Computed values

At the r²SCAN level, SrCa3Au8Al4 (Imm2) shows a density of 9.043 g/cm³, a mean distance to the nearest neighbour of 2.766 Å, a lattice constant a of 4.457 Å, a lattice constant b of 20.17 Å, a lattice constant c of 7.727 Å and a mean distance from Ca to its 8 nearest neighbours of 3.157 Å.

According to r²SCAN, Ti4Ag4Cu4Al3Ga (P-43m) has a density of 7.121 g/cm³, a mean distance to the nearest neighbour of 2.683 Å, a lattice constant a of 6.212 Å, a mean distance from Al to its 8 nearest neighbours of 2.686 Å and a mean distance from Ga to its 8 nearest neighbours of 2.702 Å.

At the PBEsol level, NiPdTi2 (Pm) shows a density of 7.677 g/cm³, a mean distance to the nearest neighbour of 2.596 Å, a mean distance from Ni to its 11 nearest neighbours of 2.681 Å and a mean distance from Pd to its 11 nearest neighbours of 2.681 Å.

At the HSE06 level, Na3LiTi4Ir4Sn4 (P-43m) shows a density of 9.663 g/cm³, a mean distance to the nearest neighbour of 2.744 Å, a lattice constant a of 6.380 Å, a mean distance from Li to its 8 nearest neighbours of 2.729 Å and a mean distance from Na to its 8 nearest neighbours of 2.774 Å.

At the r²SCAN level, Sc3Cu2AgSe6 (P-31m) shows a density of 5.784 g/cm³, a mean distance to the nearest neighbour of 2.711 Å, a lattice constant a of 6.669 Å, a lattice constant c of 6.287 Å, a mean distance from Cu to its 6 nearest neighbours of 2.699 Å and a mean distance from Ag to its 6 nearest neighbours of 2.765 Å.

According to r²SCAN, Ag2AlGaTe4 (Pc) has a density of 5.505 g/cm³, a mean distance to the nearest neighbour of 2.619 Å, a lattice constant a of 7.692 Å, a lattice constant b of 8.900 Å, a lattice constant c of 7.697 Å and a β of the conventional cell of 109.6 °.

According to r²SCAN, NbMo5W (Pm) has a density of 11.21 g/cm³, a mean distance to the nearest neighbour of 2.725 Å, a lattice constant a of 6.921 Å, a lattice constant b of 4.487 Å, a lattice constant c of 7.777 Å and a β of the conventional cell of 111.9 °.

According to HSE06, CsRbSr2Sb2 (P4mm) has a density of 3.725 g/cm³, a mean distance to the nearest neighbour of 3.475 Å, a mean distance from Rb to its nearest neighbour of 3.751 Å and a mean distance from Cs to its nearest neighbour of 3.791 Å.

According to r²SCAN, CaAgAu3P2 (Amm2) has a density of 10.00 g/cm³, a mean distance to the nearest neighbour of 2.516 Å, a lattice constant a of 4.139 Å, a lattice constant b of 11.63 Å, a lattice constant c of 11.05 Å and a mean distance from Ag to its 9 nearest neighbours of 2.853 Å.

According to r²SCAN, In2BiSbO4 (P2/m) has a density of 7.931 g/cm³, a mean distance to the nearest neighbour of 2.230 Å, a mean distance from Bi to its 2 nearest neighbours of 2.359 Å and a mean distance from Sb to its 2 nearest neighbours of 2.297 Å.

At the PBEsol level, YCu2AlGa (Fmm2) shows a density of 6.183 g/cm³, a mean distance to the nearest neighbour of 2.550 Å, a mean distance from Ga to its 5 nearest neighbours of 2.417 Å and a mean distance from Al to its 5 nearest neighbours of 2.412 Å.

At the r²SCAN level, Ca2PdPtIn12 (I4/mmm) shows a density of 7.191 g/cm³, a mean distance to the nearest neighbour of 2.869 Å, a mean distance from Pd to its 8 nearest neighbours of 2.785 Å and a mean distance from Pt to its 8 nearest neighbours of 2.790 Å.